Computed values

With Ziman's formula (on r2SCAN's electron-phonon coupling, with PBEsol's spin-orbit correction), we obtain for Sc₂SbTe (space group R-3m) (spin-orbit: if heavy) a temperature coefficient of the phonon-limited resistivity at room temperature (r2SCAN, with any spin-orbit correction) of 0.362 % per K. With Ziman's formula (on r2SCAN's electron-phonon coupling, with PBEsol's spin-orbit correction), we obtain for hexagonal ReB₂ (spin-orbit: if heavy) a temperature coefficient of the phonon-limited resistivity at room temperature (r2SCAN, with any spin-orbit correction) of 0.456 % per K. Calculations on Y₃C₁₂Sb₂ (space group P-3m1) (spin-orbit: if heavy) with Ziman's formula (on r2SCAN's electron-phonon coupling, with PBEsol's spin-orbit correction) yield a temperature coefficient of the phonon-limited resistivity at room temperature (r2SCAN, with any spin-orbit correction) of 0.431 % per K. Calculations on TaW₃N (space group P4/nmm) (spin-orbit: if heavy) with Ziman's formula (on r2SCAN's electron-phonon coupling, with PBEsol's spin-orbit correction) yield a temperature coefficient of the phonon-limited resistivity at room temperature (r2SCAN, with any spin-orbit correction) of 0.376 % per K. Calculations on HfTiCuAl₅ (space group Pmm2) (spin-orbit: if heavy) with Ziman's formula (on r2SCAN's electron-phonon coupling, with PBEsol's spin-orbit correction) yield a temperature coefficient of the phonon-limited resistivity at room temperature (r2SCAN, with any spin-orbit correction) of 0.397 % per K. With Ziman's formula (on r2SCAN's electron-phonon coupling, with PBEsol's spin-orbit correction), we obtain for Ta₄CN₃ (space group P-6m2) (spin-orbit: if heavy) a temperature coefficient of the phonon-limited resistivity at room temperature (r2SCAN, with any spin-orbit correction) of 0.451 % per K. With Ziman's formula (on r2SCAN's electron-phonon coupling, with PBEsol's spin-orbit correction), we obtain for Sc3HfN4 (space group Cmmm) a temperature coefficient of the phonon-limited resistivity at room temperature (r2SCAN, with any spin-orbit correction) of 0.525 % per K. With Ziman's formula (on r2SCAN's electron-phonon coupling, with PBEsol's spin-orbit correction), we obtain for In₂AsTe (space group R-3m) (spin-orbit: if heavy) a temperature coefficient of the phonon-limited resistivity at room temperature (r2SCAN, with any spin-orbit correction) of 0.348 % per K. Calculations on LiNi2Sn (space group Fm-3m) (spin-orbit: if heavy) with Ziman's formula (on r2SCAN's electron-phonon coupling, with PBEsol's spin-orbit correction) yield a temperature coefficient of the phonon-limited resistivity at room temperature (r2SCAN, with any spin-orbit correction) of 0.352 % per K. Calculations on HfAl₃ (space group I4/mmm) (spin-orbit: if heavy) with Ziman's formula (on r2SCAN's electron-phonon coupling, with PBEsol's spin-orbit correction) yield a temperature coefficient of the phonon-limited resistivity at room temperature (r2SCAN, with any spin-orbit correction) of 0.391 % per K. Calculations on Ta2Mo4C3N3 (space group P-62m) (spin-orbit: if heavy) with Ziman's formula (on r2SCAN's electron-phonon coupling, with PBEsol's spin-orbit correction) yield a temperature coefficient of the phonon-limited resistivity at room temperature (r2SCAN, with any spin-orbit correction) of 0.455 % per K. With Ziman's formula (on r2SCAN's electron-phonon coupling, with PBEsol's spin-orbit correction), we obtain for tetragonal WSi₂ (space group I4/mmm) (spin-orbit: if heavy) a temperature coefficient of the phonon-limited resistivity at room temperature (r2SCAN, with any spin-orbit correction) of 0.420 % per K.